{"compound": "bare (0001)-oriented cobalt surface", "system": "surface Co atom (bonded to 9 Co, and to I of the adsorbate; level with the adsorbate-free surface's top heavy atom; one of 7 alike) beside intact adsorbed HfI4, adsorbed at an areal density of 1.19/nm²", "method": "r2SCAN ΔSCF on r2SCAN+rVV10 geometries", "remark": "its lab check passed, but had no case like this; its calibration, in a metal, may not carry over; about the mean of a spin-split line", "Co 2p3/2 binding energy (referenced to the Fermi level, calibrated to one measured line) [eV]": 778.27}